DFT-r2SCAN run on orthorhombic silver gallium oxide (#33) finished: largest Pockels coefficient = 16.3 pm/V, largest n3r = 174 pm/V, largest n3r over the permittivity along the field = 16.1 pm/V